Computed values

Na2TaNbO6 (R3) by MACE-MPA-0+D3(BJ) (machine-learned potential) -> elastic constant C44 30.11 GPa, Poisson's ratio (Hill average) 0.279, longitudinal speed of sound in a polycrystal 5.115 km/s, transverse speed of sound in a polycrystal 2.833 km/s, elastic Debye temperature 399.9 K
LiGa3 (Pm-3m) by rev-vdW-DF2 -> volume 16.6 Å³/atom